[LAK on r2SCAN geometries] In-Ga-O in the amorphous phase (In:Ga at. ratio 1:5), Ga atom (bonded to 4 O; 3.47 Å from the defect) at an O vacancy (charge +2; the missing O was bonded to 3 Ga; nearest metals Ga at 1.9 Å, Ga at 1.9 Å, Ga at 2.0 Å, Ga at 3.5 Å and Ga at 3.6 Å) (remark: such values missed their lab check; a learned potential made the glass): C_Q(⁷¹Ga) = -13.6 MHz
[harmonic transition-state theory on r2SCAN+rVV10//rev-vdW-DF2] reaction MoCp2Cl2* + H* → MoCpCl2* + CpH* on Mo(110) precovered with 11.4 H per nm², supercell area of 1.75 nm² (remark: the same calculation in rev-vdW-DF2 missed its lab check on clean surfaces' barriers; an adsorbed state may be short-lived; only an estimate, as no saddle converged; may be too fast, as any rise to the separated fragments isn't counted): log10 of the forward rate coefficient in s⁻¹ per surface site at 200 °C, for unit coverages of the reactants = 4.7, log10 of the forward rate coefficient in s⁻¹ per surface site at 300 °C, for unit coverages of the reactants = 6.4, log10 of the forward rate coefficient in s⁻¹ per surface site at 400 °C, for unit coverages of the reactants = 7.6
[r2SCAN ΔSCF on r2SCAN+rVV10 geometries] HfO2(001) (monoclinic, clean surface), surface Hf atom (bonded to 5 O, and to F of the adsorbate; 0.9 Å below the adsorbate-free surface's top heavy atom; Hf-O 2.01 to 2.19 Å, Hf-adsorbate F 2.12 Å) beside reacted hexafluorobutadiene (split into C4F4 (on Hf and O) and 2 × F (on Hf)), adsorption density 0.95 nm⁻² (remark: its lab check passed, but had no case like this; the surface is metastable, as it has a lower form; other products may be lower; less sure for a transition metal in a compound): hafnium 4f7/2 core-electron binding energy shift (ΔCEBE) from the same level in the substrate = -0.32 eV, Hf 4f7/2 BE shift from the substrate line (initial-state part only) = -0.53 eV, screening component of the substrate-referenced hafnium 4f7/2 binding-energy shift = 0.21 eV
[PBEsol ΔSCF on r2SCAN+rVV10 geometries] ZrO2(-111) (monoclinic, clean surface), surface Zr atom (bonded to 6 O and H; 1.1 Å below the adsorbate-free surface's top heavy atom) beside intact adsorbed SiH2(NEt2)2, adsorption density 0.75 nm⁻² (remark: its lab check passed, but had no case like this; its calibration, in a metal, may not carry over; less sure for a transition metal in a compound): Zr 3d5/2 core ionization energy (relative to the vacuum level of the surface with no adsorbate, calibrated using one experimental peak) = 186.46 eV
[RPBE//rev-vdW-DF2] ring-opening step cyclo[CCH(O)CH2CH2CCHCHCH]* -> CHCHCCH(O)CH2CH2CCH* on the Rh(100) surface: activation barrier relative to the adsorbed reactant = 0.80 eV
[HSE06] 4H-silicon carbide (P63mc), Os_Si center, 4H polytype, charge -1, spin 1/2, on the hexagonal site of Si, about Cs symmetry, nucleus: Si with 4 C at 1.87 to 1.90 Å, 3.09 Å from the atom with the most spin (remark: the isotropic part lacks core polarization): weakest principal silicon-29 hyperfine coupling = -22.6 MHz, intermediate-magnitude principal value of the ²⁹Si hyperfine tensor = -23.1 MHz, silicon-29 hyperfine interaction along the principal axis of strongest coupling = -27.1 MHz
[BEEF-vdW on rev-vdW-DF2 geometries] pristine TiC(100), ordered monolayer of the thiol C12H26S (R-SH → RS* + ½ H2, R = dodecyl), molecular coverage 5.36 nm⁻², 1 per periodic cell (remark: this kind of calculation missed its lab check; such changes were mostly too negative): ΔWF upon coating = -2.00 eV
[PBEsol on HSE06 geometries] non-crystalline HfO2 layer over a non-crystalline In2O3 underlayer, O vacancy with added S (charge +6; 2.2 Å into the amorphous HfO2 from the interface; nearest its centre are S at 0.0 Å, O at 1.5 Å and O at 1.5 Å) in a stack (remark: atoms' shifts narrowly missed their lab check; one small model of the interface; includes a wider rearrangement of the stack): change in initial-state O 1s binding energy caused by the defect at one atom 3.5 Å from its centre = 0.66 eV, defect-induced Hf 4f XPS binding energy shift in the initial-state approximation for the one atom of the lower-valued of 2 types located 3.5 Å from the center of the defect = 1.06 eV, initial-state contribution to the defect-induced Hf 4f binding-energy shift ΔE_B of an individual atom 3.5 Å from the defect center (algebraically higher of 2 distinct shifts at that distance) = 1.13 eV
[r2SCAN] amorphous Ga-Zn oxide (Ga:Zn = 1:2), O atom (bonded to 1 Ga and 2 Zn; 3.60 Å from the defect) at an O vacancy holding one H (charge +1; as H on metal; the missing O was bonded to 1 Ga and 3 Zn; nearest metals Ga at 1.9 Å, Zn at 2.0 Å, Zn at 2.5 Å, Zn at 2.6 Å and Zn at 3.5 Å) (remark: such values missed their lab check; a learned potential made the glass): C_Q (e²qQ/h) of ¹⁷O = 4.55 MHz, asymmetry parameter η of the electric field gradient tensor = 0.86
[LDA on r2SCAN+rVV10 geometries] free-standing (010) slab of polar orthorhombic (Pca21) Hf0.5Zr0.5O2 with 6 cation layers, polar axis c, Hf and Zr in alternate planes, 2×1 cell, bare, doped with 1 Si for Hf per 53 Å² cell, dopants in the outermost cation layer (remark: the same calculation in r2SCAN+rVV10 missed its lab check): segregation energy E_seg with respect to the middle of the film (negative values favor segregation) = -0.940 eV per Si
[DD-r2SCAN] wurtzite GaN (P63mc), Fe on Ga's site next to a vacancy of N, net spin 4 μB at charge 0 and 3 μB at charge -1 (remark: such values missed their lab check): PL FWHM (0 K, hole capture, initial charge -1) = 0.41 eV
[PBE0-D3(BJ)//ωB97X-D3(BJ)] gas-phase dissociative ionization e⁻ + AlCl2(hmds) → AlCl(hmds)⁺ (rearranged) + Cl + 2 e⁻, hmds: bis(trimethylsilyl)amido (remark: not checked against measurements): thermodynamic threshold (T = 0 K) = 10.96 eV
[B2GP-PLYP-D3(BJ)//ωB97X-D3(BJ)] gaseous MgCp(NEt2), name: (cyclopentadienyl)(diethylamido)magnesium (remark: not checked against measurements; the ion is at best metastable): electron affinity E(optimized neutral) − E(optimized anion) = -0.13 eV, vertical electron detachment energy of the anion = 0.72 eV
[binary-encounter-Bethe (BEB) theory on G0W0 levels//ωB97X-D3(BJ)] gaseous Ti(OMe)4(OH2), name: aquatetramethoxotitanium (remark: not checked against measurements): maximum total electron-impact ionization cross section = 26.4 Å², electron energy at the ionization cross section maximum = 83 eV
[r2SCAN molecular dynamics] H/Ge(100)-(2×1) (two H per dimer, one on each atom), recoil ejection of H from the surface, 25° off-normal (outward) kick at a random open azimuth to the topmost H with 1 H-Ge bond to the surface, 3.262 eV, one trajectory, 1.28 nm² cell, 0 K: force pulling the H atom back toward the surface at 2.73 fs = 2.46 eV/Å, force pulling the H atom back toward the surface at 6.02 fs = 1.28 eV/Å, force pulling the H atom back toward the surface at 12.08 fs = 0.44 eV/Å
[r2SCAN-D4/SMD//B3LYP-D4] Si-Si oxidation step for SiGe in aqueous H2O2 (cluster model: Si(OH)3-Si(SiH3)2GeH3), reactants plus 3 explicit H2O, etchant conc. 1 M, multistep oxidative route (remark: this method missed its lab check; the change with temperature is unreliable): log10 of the per-bond transition state theory rate in s⁻¹ at 80 °C in 1 M etchant = 2.9